DFT results

Formula & Case & Functional & Remark & Ionization energy [eV] \\
\hline
WSeTe & two-dimensional crystal & rev-vdW-DF2 & doubtful & 5.34 \\
WMoS3Se & two-dimensional crystal & PBE & doubtful & 5.84 \\
PtSe2 & two-dimensional crystal & HSE06@PBE & - & 6.10 \\
In2SeS & two-dimensional crystal & PBE & doubtful & 6.16 \\
HfZrS2Se2 & two-dimensional crystal & PBE & - & 5.84 \\
SnS2 & sheet & HSE06 & - & 7.42 \\
Hf2ZrTiN4Br4 & two-dimensional crystal, under an in-plane biaxial strain of +2.25% & HSE06 & doubtful & 7.21 \\
Bi3SbSe6 & sheet & LAK & doubtful & 5.94 \\
Pt2SSe3 & two-dimensional crystal & PBE & doubtful & 5.62 \\
GeSb2SeTe3 & sheet, +1% uniaxial strain along a shortest lattice vector & PBE0@PBE & doubtful & 6.41 \\
MoSe2 & two-dimensional crystal & SCAN & - & 5.56 \\
CdF2 & two-dimensional crystal & PW91 & - & 8.92 \\
ZrSSe & two-dimensional crystal & PBEsol & doubtful & 5.75 \\
ZrTi2SnS8 & two-dimensional crystal & PBEsol+SOC & - & 6.15 \\
Sb2Te3 & sheet & HSE06 & - & 5.18 \\
SnGeBi4Te8 & sheet & HSEsol & doubtful: the k-points may have missed a band edge, or a crossing of bands & 5.37 \\
BiSb5Se2Te7 & two-dimensional crystal & BLYP & doubtful & 4.94 \\
WSSe & sheet, +1.5% uniaxial strain along a shortest lattice vector, other dimensions held & r2SCAN & doubtful & 5.28 \\
MgHgCl4 & sheet & HSE06 & - & 8.54 \\
AsP & two-dimensional crystal, under an in-plane biaxial strain of -1.5% & rSCAN & - & 4.55 \\
Hf3SnS8 & two-dimensional crystal & HSE06 & - & 7.07 \\
PbSn3O4 & two-dimensional crystal & HSE06@PBE & doubtful & 5.39 \\
GaI3 & two-dimensional crystal & HSE06+D3(BJ) & - & 6.87 \\
BiSbSe3 & two-dimensional crystal, under an in-plane biaxial strain of -2% & PBE & - & 5.55 \\